DFT results

CsRbThPbS4 (P2/m, No. 10) | HSE06 (remark: doubtful: it includes the strain energy of another functional's geometry) | energy of mixing from Rb2ThPbS4 and Cs2ThPbS4 in the P2/m structure -5.239 meV/atom